First-principles data

When W_i in gallium monoarsenide (GaAs) (charge +3, spin 3/2, about Td symmetry, nucleus: As with 4 Ga at 2.44 to 2.45 Å, 8.52 Å from the atom with the most spin, mean of 12 alike) is calculated with r2SCAN on HSE06 geometries, the ⁷⁵As nuclear quadrupole coupling constant is 8.90 MHz and the local spin population from Voronoi analysis is 0.003 electrons.